Computed values

compound & space group & case & functional & remark & result \\
\hline
layered hexagonal MgMoN$_2$ & - & -4.5% biaxial strain in the (10-10) plane & PBEsol & - & strain-induced change in total energy 79.58 meV per atom; mean in-plane stress (negative in compression) -31.43 GPa \\
YSc$_4$GaN$_6$ & P$\bar{3}$m1 & - & r2SCAN-L & - & mean atomic volume 11.6 Å3/atom \\
orthorhombic zirconium molybdate & - & -0.8% biaxial strain in the (001) plane & B1WC & - & calculated minimum direct energy gap 4.682 eV \\
LiGaSTe & Cc & - & r²SCAN & - & ΔE$_f$ -0.95 eV/atom \\
Sr2IrGe & Amm2 & - & PET-OMAD-S (machine-learned potential) & - & lowest optical phonon frequency at Γ (imaginary shown as negative) 66.43 1/cm \\
ordered GaAs$_{0.2}$Sb$_{0.8}$ & Cm & - & optB88-vdW & doubtful: it includes the strain energy of another functional's geometry & ΔE$_f$ -0.17 eV/atom \\
Heusler AuAgZn$_2$ & - & on the lattice of ScAgZn2 & rSCAN & - & density of states N(E) averaged over approximately E$_F$ ± 0.2 eV 0.236 states/eV per atom; Fermi velocity averaged over the Fermi surface 14.67 10⁵ m/s \\
InSiS$_3$ & C2/m & - & rVV10 & - & Si–neighbour distance averaged over the 4 closest atoms 2.183 angstrom \\
WPt$_2$ & Immm & - & EAM (force field) & - & lowest optical phonon frequency at Γ (imaginary shown as negative) 64.55 1/cm \\
LuNiZn$_4$ & P$\bar{6}$m2 & - & HSE06 & doubtful: it includes the strain energy of another functional's geometry & ΔE$_f$ -0.32 eV/atom \\
Pd$_2$AuIn & P4/mmm & - & PET-OMAD-S (machine-learned potential) & - & mean atomic volume 16.2 Å3/atom \\
Pb4Cd2S3Se3 & C2/m & - & HSE06 & - & mean atomic volume 25.9 Å3/atom \\